At the r2SCAN+rVV10 level, the (111) face of orthorhombic platinum silicide (space group Pnma) shows an E_surf of 1.64 J m⁻². At the r2SCAN+rVV10 level, the (010) face of Sr3As4 (space group Fdd2) shows an E_surf of 0.68 J m⁻². According to r²SCAN, the (10-12) face of Hf5Si3 (space group P6_3/mcm) has an E_surf of 2.03 J m⁻². According to r²SCAN, the (001) face of Bi4Ti3Ca (space group Fmmm) has an E_surf of 0.28 J m⁻². At the r²SCAN level, the (001) face of Cu2Tl2S3 (space group Pnma) (remark: may be polar) shows an E_surf of 0.26 J m⁻². At the r²SCAN level, the (111) face of Rh7BiBa8F40 (space group P-1) (remark: may be polar) shows an E_surf of 0.61 J m⁻². According to r²SCAN, the (110) face of GaMg2Li (space group Fm-3m) has an E_surf of 0.67 J m⁻². At the r²SCAN level, the (411) face of Zn11Ca (space group I4_1/amd) shows an E_surf of 1.18 J m⁻². At the r²SCAN level, the (110) face of ZnCoSc2 (space group P4/mmm) shows an E_surf of 1.59 J m⁻². At the r2SCAN+D4 level, the (001) surface of Hf3Te2 (space group I4/mmm) shows an E_surf of 0.17 J m⁻². According to r2SCAN+rVV10, the (210) face of strontium disilicide (space group Pnma) has an E_surf of 0.67 J m⁻². According to r²SCAN, the (100) face of kyawthuite (bismuth antimonate) (remark: may be polar) has an E_surf of 1.69 J m⁻².